Computed values

Sn on Si's site near the interface of SiO2 on Si0.75Ge0.25(001) strained to Si, 1.1 Å into the amorphous SiO2 from interface 1, at a site bonded to 4 O by HSE (remark: one site in one model; one charge is only metastable; this method missed its lab check; includes rebonding) → position of the vertical -1 → 0 level above the top of the valence band of Si$_{0.75}$Ge$_{0.25}$ -0.17 eV, lattice relaxation energy following the vertical -1 → 0 transition 2.02 eV, offset ΔQ of the potential energy minima in the configuration coordinate diagram, 0/-1 14.2 amu^½ Å